Task: estimate the TASK result for K3SeO4F (No. 215) (lattice parameters set to K3TeO4F values).
Answer: average electron effective mass 1.43 m0